Simulation summary

According to r²SCAN, Hf2CuZn in Amm2 has an ε_2^inter(0.5 eV) of 58, an ε_2^inter(0.75 eV) of 48, an ε_2^inter(1 eV) of 33, an ε_2^inter(1.25 eV) of 22, an ε_2^inter(1.5 eV) of 21 and an ε_2^inter(2 eV) of 13.

At the r²SCAN level, monoclinic Ga5CuPd in C2/c shows an ε_2^inter(3 eV) of 15 and an ε_2^inter(5 eV) of 6.0.

According to r²SCAN, tetragonal ZnAuAg2 in I4/mmm has an ε_2^inter(3 eV) of 3.4 and an ε_2^inter(5 eV) of 3.7.

At the r²SCAN level, orthorhombic Rh3Mn5 in Cmmm shows an ε_2^inter(0.5 eV) of 55, an ε_2^inter(0.75 eV) of 38, an ε_2^inter(1 eV) of 30, an ε_2^inter(1.25 eV) of 33, an ε_2^inter(1.5 eV) of 36 and an ε_2^inter(2 eV) of 32.

At the r²SCAN level, rhombohedral Zn5Rh2 in R-3m shows an ε_2^inter(0.5 eV) of 17, an ε_2^inter(0.75 eV) of 27, an ε_2^inter(1 eV) of 27, an ε_2^inter(1.25 eV) of 24, an ε_2^inter(1.5 eV) of 22 and an ε_2^inter(2 eV) of 14.

According to r²SCAN, HfZrSi in Fmmm has an ε_2^inter(3 eV) of 16 and an ε_2^inter(5 eV) of 8.2.

According to r2SCAN+rVV10, Ti3IrS8 in R-3m has an ε_2^inter(0.5 eV) of 1.6, an ε_2^inter(0.75 eV) of 8.0, an ε_2^inter(1 eV) of 12, an ε_2^inter(1.25 eV) of 6.4, an ε_2^inter(1.5 eV) of 7.5 and an ε_2^inter(2 eV) of 6.9.

According to r²SCAN, rhombohedral Al2Ti3 in R-3m has an ε_2^inter(3 eV) of 15 and an ε_2^inter(5 eV) of 6.9.

At the r²SCAN level, hexagonal AlTiCu2 in P6_3/mmc shows an ε_2^inter(0.5 eV) of 20, an ε_2^inter(0.75 eV) of 22, an ε_2^inter(1 eV) of 24, an ε_2^inter(1.25 eV) of 26, an ε_2^inter(1.5 eV) of 21 and an ε_2^inter(2 eV) of 20.

At the r2SCAN+rVV10 level, tetragonal Y2La2CSb2 in I4/mmm shows an ε_2^inter(3 eV) of 9.8 and an ε_2^inter(5 eV) of 10.

At the r²SCAN level, cubic GaInZn in F-43m shows an ε_2^inter(0.5 eV) of 22, an ε_2^inter(0.75 eV) of 14, an ε_2^inter(1 eV) of 15, an ε_2^inter(1.25 eV) of 54, an ε_2^inter(1.5 eV) of 88 and an ε_2^inter(2 eV) of 19.

At the r²SCAN level, tetragonal AlGa2Hf in I-4m2 shows an ε_2^inter(3 eV) of 32 and an ε_2^inter(5 eV) of 11.

At the r²SCAN level, orthorhombic SnIn3Au4 in Pmm2 shows an ε_2^inter(0.5 eV) of 120, an ε_2^inter(0.75 eV) of 65, an ε_2^inter(1 eV) of 51, an ε_2^inter(1.25 eV) of 51, an ε_2^inter(1.5 eV) of 38 and an ε_2^inter(2 eV) of 22.

According to r²SCAN, tetragonal Pd5CaP in P4/mmm has an ε_2^inter(3 eV) of 11 and an ε_2^inter(5 eV) of 6.8.

At the r²SCAN level, tetragonal Sn2CuLi2 in I4_1/amd shows an ε_2^inter(0.5 eV) of 75, an ε_2^inter(0.75 eV) of 27, an ε_2^inter(1 eV) of 9.1, an ε_2^inter(1.25 eV) of 4.8, an ε_2^inter(1.5 eV) of 3.8 and an ε_2^inter(2 eV) of 6.1.

According to r²SCAN, TaMnGaC in P63mc has an ε_2^inter(0.5 eV) of 54, an ε_2^inter(0.75 eV) of 46, an ε_2^inter(1 eV) of 28, an ε_2^inter(1.25 eV) of 28, an ε_2^inter(1.5 eV) of 23 and an ε_2^inter(2 eV) of 21.